Calculations on HgZn4Te5 (I-4m2) with SevenNet-0 (machine-learned potential) yield a C44 of 18.89 GPa, a VRH Poisson's ratio of 0.348, a longitudinal wave velocity of the polycrystalline aggregate of 3.176 km s⁻¹, a v_t (polycrystal) of 1.533 km s⁻¹ and a Debye temperature (elastic) of 163.5 K.
Calculations on Ga7P4As3 (R3m, No. 160) with PET-OMAD-S (machine-learned potential) yield a C44 of 36.69 GPa, a VRH Poisson's ratio of 0.259, a Vickers hardness (empirical model) of 6.249 GPa, a longitudinal wave velocity of the polycrystalline aggregate of 5.214 km s⁻¹, a v_t (polycrystal) of 2.972 km s⁻¹ and a Debye temperature (elastic) of 355.4 K.
With PET-OMat-S (machine-learned potential), we obtain for GaAlNP (P-4m2, No. 115) a C44 of 78.53 GPa, a VRH Poisson's ratio of 0.253, a Vickers hardness (empirical model) of 9.936 GPa, a longitudinal wave velocity of the polycrystalline aggregate of 7.236 km s⁻¹, a v_t (polycrystal) of 4.162 km s⁻¹ and a Debye temperature (elastic) of 552.1 K.
With MACE-MPA-0 (machine-learned potential), we obtain for Pb4SnSe2Te3 (R3m) a C44 of 30.61 GPa, a VRH Poisson's ratio of 0.279, a longitudinal wave velocity of the polycrystalline aggregate of 2.980 km s⁻¹, a v_t (polycrystal) of 1.651 km s⁻¹ and a Debye temperature (elastic) of 171.1 K.
With PET-MAD-S 1.6 (machine-learned potential), we obtain for WCu2In (P4/mmm, No. 123) a C44 of 45.57 GPa, a VRH Poisson's ratio of 0.349, a longitudinal wave velocity of the polycrystalline aggregate of 4.006 km s⁻¹, a v_t (polycrystal) of 1.928 km s⁻¹ and a Debye temperature (elastic) of 261.8 K.
Calculations on Zr4STe7 (P3m1, No. 156) with rVV10 yield a C44 of 5.88 GPa and a VRH Poisson's ratio of 0.322.
With PET-OMAD-S (machine-learned potential), we obtain for NbPtAl2 (P4/mmm) a C44 of 98.60 GPa, a VRH Poisson's ratio of 0.357, a longitudinal wave velocity of the polycrystalline aggregate of 4.963 km s⁻¹, a v_t (polycrystal) of 2.342 km s⁻¹ and a Debye temperature (elastic) of 316.1 K.
With SevenNet-0 (machine-learned potential), we obtain for scandium oxysulphide (P-3m1, No. 164) a C44 of 64.91 GPa, a VRH Poisson's ratio of 0.309, a longitudinal wave velocity of the polycrystalline aggregate of 7.621 km s⁻¹, a v_t (polycrystal) of 4.006 km s⁻¹ and a Debye temperature (elastic) of 557.5 K.
Calculations on Ba2InAuAs2 (P-6m2, No. 187) with SevenNet-0 (machine-learned potential) yield a C44 of 7.52 GPa, a VRH Poisson's ratio of 0.413, a longitudinal wave velocity of the polycrystalline aggregate of 2.498 km s⁻¹, a v_t (polycrystal) of 0.961 km s⁻¹ and a Debye temperature (elastic) of 103.7 K.
With DFT (PBEsol), we obtain for In8P7As (F-43m, No. 216) a C44 of 42.13 GPa, a VRH Poisson's ratio of 0.292, a Vickers hardness (empirical model) of 4.765 GPa, a longitudinal wave velocity of the polycrystalline aggregate of 4.690 km s⁻¹, a v_t (polycrystal) of 2.542 km s⁻¹ and a Debye temperature (elastic) of 286.1 K.
With DFT (PBEsol), we obtain for Sc2LaSi6 (P6/mmm) a C44 of 51.67 GPa, a VRH Poisson's ratio of 0.352, a longitudinal wave velocity of the polycrystalline aggregate of 5.662 km s⁻¹, a v_t (polycrystal) of 2.705 km s⁻¹ and a Debye temperature (elastic) of 345.7 K.
Calculations on Si2GeSn (P-4m2) with DFT (PBEsol) yield a C44 of 55.59 GPa, a VRH Poisson's ratio of 0.232, a Vickers hardness (empirical model) of 6.822 GPa, a longitudinal wave velocity of the polycrystalline aggregate of 5.501 km s⁻¹, a v_t (polycrystal) of 3.249 km s⁻¹ and a Debye temperature (elastic) of 371.5 K.
With PET-MAD-S 1.6 (machine-learned potential), we obtain for RbLiTeCl6 (P312, No. 149) a C44 of 7.57 GPa, a VRH Poisson's ratio of 0.296, a longitudinal wave velocity of the polycrystalline aggregate of 3.017 km s⁻¹, a v_t (polycrystal) of 1.624 km s⁻¹ and a Debye temperature (elastic) of 171.3 K.
With hybrid DFT (HSE06), we obtain for Ti3Te2Se (R32, No. 155) a C44 of 106.9 GPa, a VRH Poisson's ratio of 0.231, a longitudinal wave velocity of the polycrystalline aggregate of 5.484 km s⁻¹, a v_t (polycrystal) of 3.245 km s⁻¹ and a Debye temperature (elastic) of 398.5 K.
With PET-MAD-S 1.6 (machine-learned potential), we obtain for InAl6P6As (R3m) a C44 of 37.63 GPa, a VRH Poisson's ratio of 0.262, a Vickers hardness (empirical model) of 6.442 GPa, a longitudinal wave velocity of the polycrystalline aggregate of 6.690 km s⁻¹, a v_t (polycrystal) of 3.798 km s⁻¹ and a Debye temperature (elastic) of 451.7 K.
Calculations on Ti4Ru (R-3m, No. 166) with PET-OMat-S (machine-learned potential) yield a C44 of 49.89 GPa, a VRH Poisson's ratio of 0.316, a longitudinal wave velocity of the polycrystalline aggregate of 5.832 km s⁻¹, a v_t (polycrystal) of 3.027 km s⁻¹ and a Debye temperature (elastic) of 399.4 K.